First-principles data

HSE06 gives a (010)-oriented film of La₆Ag₅Al (parent-cubic {110} orientation, thickness of about 8 Å, with replacement of the outermost silver by magnesium) a workfunction of 3.4 eV.

HSEsol predicts that a (001) slab of Ti₂MoGe₂Si₄ (space group C222) (13.1 Å thick) has a workfunction of 3.8 eV.

PBEsol gives a (010) slab of HfZr₃S₆ (space group C2/m) (10.7 Å thick) a workfunction of 4.1 eV.

PBEsol predicts that a (100) slab of ScPd₇Ga₂ (space group I4/mmm) (8.0 Å thick) has a workfunction of 4.5 eV.